Simulation summary

| Crystal | System | Method | Remark | Energy barrier to polarisation reversal, ΔE_b [meV per formula unit] |
|---|---|---|---|---|
| wurtzite AlN with 8.33% Zn and 8.33% Zr on the cation sublattice | (0001) film, -3% biaxial strain, Al40Zn4Zr4N48 SQS cell, homogeneous polarization switching via the h-BN-like structure | HSE06 on r2SCAN+rVV10 geometries | not checked against measurements | 577.3 |